- monoclinic ZrO2 [P21/c], Mn on Zr's site, charge -1, spin 2, about C1 symmetry, nucleus: Zr with 7 O at 2.06 to 2.31 Å, 3.3 Å from the atom with the most spin: r2SCAN on HSE06 geometries (remark: hardly checked against measurements for such a metal; the isotropic part is numerically unsure by about 3 MHz; the isotropic part lacks core polarization; in a test radical the isotropic part was over 25% off the all-electron value) ⁹¹Zr isotropic hyperfine coupling constant -1.67 MHz